Simulation summary

According to r²SCAN, TiGeO4 (space group F-43m) (at 4.5 GPa) has a unit cell dimension a of 8.057 angstrom, a ρ_calc of 2.343 g/cm³, a shortest Ti nearest-neighbour distance of 1.776 angstrom, a maximum distance from Ti to its first-shell neighbors of 1.776 angstrom and a volume change of -3.817 %.
At the PET-MAD-S 1.6 (machine-learned potential) level, HfTi2NbN4 (space group P2/m, monoclinic) (remark: without LO-TO splitting) shows a maximum zone-center phonon frequency (no LO-TO splitting) of 565 cm^-1.
At the LDA level, Mg3Zn5Se2Te6 (space group R3m, rhombohedral) shows a conduction-band effective mass of 0.16 mₑ.
At the LDA level, NiCu2Hg (space group P4/mmm) shows a C13 of 147.0 GPa, a C33 of 230.5 GPa, a C44 of 82.65 GPa, a ν_VRH of 0.340, a longitudinal sound speed in the polycrystalline material of 4.554 km s⁻¹ and a transverse acoustic velocity v_T in polycrystalline form of 2.243 km s⁻¹.
According to GGA-PBE, Ge2BiSb3Te8 (space group R3m, rhombohedral) has a V/N of 31.1 Å^3/atom.
According to MACE-MPA-0 (machine-learned potential), CrMnO4 (space group P2_1/m, monoclinic) has a bulk modulus B of 103 GPa.
At the Stillinger-Weber (force field) level, ordered Hg0.5Zn0.5Se (space group P3m1, trigonal) (+2% [0001] uniaxial strain) (remark: without LO-TO splitting) shows a maximum zone-center phonon frequency (no LO-TO splitting) of 313 cm^-1.
At the LDA level, RbGaCuN2 (space group P-4m2, tetragonal) shows a formation energy per atom of 0.06 eV atom⁻¹.
According to PET-OMAD-S (machine-learned potential), InAlPAs (space group R3m, rhombohedral) has a V/N of 24.1 Å^3/atom.
At the PBE+D3(BJ) level, LiCH3O3 (space group Pna2_1, orthorhombic) shows a V/N of 9.6 Å^3/atom.
At the GGA-PBEsol level, InCo3BiS2 (space group R-3m, rhombohedral) (+3% biaxial strain in (0001), no Poisson relaxation) shows an average nearest-neighbor distance of 2.323 angstrom, a shortest In nearest-neighbour distance of 2.719 angstrom and a maximum distance from In to its first-shell neighbors of 2.719 angstrom.
At the r²SCAN level, a freestanding sheet of GeBi2Te4 (biaxially strained in plane by +3%) shows a strain energy E_s of 13.39 meV atom⁻¹ and a mean normal membrane stress (tension positive) of 2.876 N/m.